First-principles data

ordered Sn₀.₁₂₅Ge₀.₁₂₅Si₀.₇₅ [#8], Cm order with 67% unlike pairs; PBE; total-energy difference E − E(ordered P4̄2m): -5.028 meV/atom